DFT results

formula, space group, functional, remark, Y2ScN3–Y2AlN3 mixing energy (Immm endmembers as reference) [meV atom⁻¹]
Y4ScAlN6, "C2/m, no. 12", hybrid DFT (HSE06), doubtful: the cell and its end members may not have kept one structure, 16.83